Computed values

orthorhombic cadmium mercury zinc telluride CdHgZnTe₃ (Imm2) by TASK → hole mass (harmonic mean over directions) 0.193 m_e
orthorhombic Al₃Ga₂PAs₄ (Imm2) by r2SCAN → hole mass (harmonic mean over directions) 0.235 m_e
LiZrPtIn (F-43m) by PBEsol → hole mass (harmonic mean over directions) 0.739 m_e, shear modulus (Hill average) 70.25 GPa, Young's modulus (Hill average) 179.4 GPa, elastic constant C11 189.0 GPa, elastic constant C12 106.4 GPa
MgBi2 (I4122) by r2SCAN → hole mass (harmonic mean over directions) 0.148 m_e